First-principles data

crystal; symmetry; functional; result
MnFePtAl; F-43m; r2SCAN; "Al 3p PDOS per atom integrated over occupied states 2.6; occupied Al 3p band centre relative to E_F -3.93 eV"
Y₆Pd₂O; P2₁/c; r2SCAN; formation energy from the elements -1.11 eV per atom
VMoPt₂; P4/mmm; r2SCAN; "V 3d projected DOS at the Fermi level (states/eV per V atom) 1.03; Mo 4d projected DOS at the Fermi level (states/eV per Mo atom) 0.93; Pt 5d projected DOS at the Fermi level (states/eV per Pt atom) 0.25"
FrTiCl₃; C2/m; HSE06; largest sphere-integrated Ti moment magnitude 1.60 μB
MgRu₄Sn₆; I-42m; r2SCAN; bulk modulus K 122 GPa
BaPt4Ga4; P42/nmc; r2SCAN; "magnitude of e²qQ/h at the Ga site 9.70 MHz; maximum gallium nuclear quadrupole resonance (NQR) frequency 4.89 MHz"
Cs₃Au₂Br₇; I4/mmm; HSE06; theoretical energy gap including spin-orbit interaction 0.00 eV
Mg₃₁NiO₃₂; Pm-3m; r2SCAN+U; "average net Bader charge per Mg atom 1.74 e; average net Bader charge per Ni atom 1.25 e; average net Bader charge per O atom -1.73 e"
Zr₃Pd; Cmcm; r2SCAN; distance between the nearest zirconium and palladium atoms 2.75 Å
CaScAu4Al2; R-3m; r2SCAN; "distance between the nearest gold and aluminum atoms 2.71 Å; distance between the nearest scandium and gold atoms 2.74 Å; distance between the nearest calcium and gold atoms 3.07 Å"
potassium hydroxide (KOH); Cmc2₁; r2SCAN; "average Bader volume per K atom 19.7 Å3; average Bader volume per O atom 19.0 Å3; average Bader volume per H atom 2.1 Å3"
Rb6MnCl8; Fm-3m; r2SCAN+U+rVV10; "Rb 4p PDOS per atom integrated over occupied states 6.0; centre of gravity of the occupied Rb 4p states with respect to the top of the valence band -9.25 eV; Mn 3d PDOS per atom integrated over occupied states 5.2; centre of gravity of the occupied Mn 3d states with respect to the top of the valence band -2.44 eV; Cl 3p PDOS per atom integrated over occupied states 5.8; centre of gravity of the occupied Cl 3p states with respect to the top of the valence band -1.53 eV"